With r2SCAN+rVV10, we obtain for CaO(110) (rock salt structure) with a Pt(111) overlayer (remark: this method failed a lab check: a work of adhesion's change between two substrates) an ideal work of separation (W_sep) of 1.61 J/m2, a work of adhesion (lesser of the work of separation and twice the metal surface energy) of 1.61 J/m2 and a contact angle (CA) of 103 degrees.